1. Cu(hfac)2 adsorbed on Al/Cu-terminated θ-CuAl2(101), hfac: hexafluoroacetylacetonate: rev-vdW-DF2 (remark: a bond is so stretched that an adsorbate may be little more than its pieces; some starts fell apart, so it may be short-lived) longest C–F bond in the adsorbed species 1.37 Å, Cu–O bond distance in the adsorbate 1.98 Å